First-principles data

Task: estimate the DD-r2SCAN result for a H–N defect pair (H(i)–N(i)) in baddeleyite-type HfO2 (total magnetic moment 1 μB for q = +1 and 0 μB for q = 0, metastable configuration at q = 0) (remark: one charge is never the lowest (negative U); such values missed their lab check).
Answer: vertical photoluminescence energy for electron capture at charge +1 2.39 eV and Franck-Condon photoionization energy for electron release from charge 0 5.43 eV

Task: estimate the r2SCAN meta-GGA result for Mn on Zn's site at the I1 stacking fault on (0001) in O1 Zn1 [P6_3mc] (in the q = 0 charge state).
Answer: Bader charge on Mn at the site closest to the fault plane 1.43 e, nearest-neighbor distance of Mn on the site nearest the fault plane 2.032 Å, Bader charge on Mn in the bulk-like region far from the fault 1.43 e, shortest interatomic distance to Mn at a site far from the fault 2.032 Å and relaxation volume Ω_rel in the bulk-like region distant from the fault 2.7 Å³

Q: What does r2SCAN meta-GGA give for layered hexagonal (held flat) AlN with Ga on 33.3% of the cation sites (stress-free, one quasi-random Al32Ga16N48 cell)?
A: The unit-cell edge length a is 3.297 Å and the c is 4.329 Å.

Task: estimate the rev-vdW-DF2 result for atomic P on the mixed Al/Ir-terminated IrAl(110) surface (remark: this method missed its lab check).
Answer: formation energy referenced to gas-phase PH3 and H2 -1.35 eV